Q: What does DFT (PBEsol) give for a (0 0 1) slab of MoAlB MAB phase (Cmcm) (10.8 Å film)?
A: The work function is 4.39 eV.

Task: estimate the WC result for a neutral Se-on-Bi antisite (site 1 of 3) in a sheet of Bi3SbSeTe5 (20-atom cell) (remark: doubtful).
Answer: work function 5.17 eV